Calculated properties

Q: What does PBEsol on HSE06 geometries give for the Sn–Cd complex (Sn$_{Ga}$–Cd$_{Ga}$) in wurtzite gallium(III) nitride (P6$_{3}$mc) (charge +1, spin 1/2, about Cs symmetry, nucleus: Ga with 4 N at 1.94 to 1.95 Å, 4.35 Å from the atom with the most spin, mean of 2 alike)?
A: The ⁶⁹Ga quadrupolar coupling constant C$_{Q}$ is 2.68 MHz and the Voronoi spin population of the atom is 0.001 electrons.

Q: What does DD-PBE0 on HSE06 geometries give for Si on Ga's site next to Zn on Ga's site in β-Ga2O3 (C2/m) (charge +1, spin 1/2, on the Ga site with 4 O at a mean 1.84 Å and the Ga site with 4 O at a mean 1.84 Å, about C1 symmetry, nucleus: Ga with 4 O at 1.82 to 1.87 Å, 3.26 Å from the atom with the most spin) (remark: the sign means little, as η is near 1)?
A: The ⁶⁹Ga quadrupolar coupling constant C$_{Q}$ is 19.5 MHz.